Simulation summary

| Compound | System | Theory | Remark | Calculated mean energy of the second-lowest Ti d level in the gap (above the valence band edge) [eV] | Calculated bottom of the second-lowest Ti d level in the gap (above the valence band edge) [eV] | Calculated top of the second-lowest Ti d level in the gap (above the valence band edge) [eV] | Filling of the second-lowest Ti d level in the gap [%] | Share on Ti of the second-lowest Ti d level in the gap [%] |
|---|---|---|---|---|---|---|---|---|
| 4H-SiC (P63mc) with Ti on 1.56% of the C sites (7.6×10²⁰ cm⁻³) | periodic array of neutral dopants, site beside 4 Si (quasi-cubic), at the undoped r2SCAN lattice, site symmetry m, no spin-orbit coupling | HSE06 on r2SCAN geometries | not checked against measurements | 1.83 | 1.74 | 1.88 | 100 | 48 |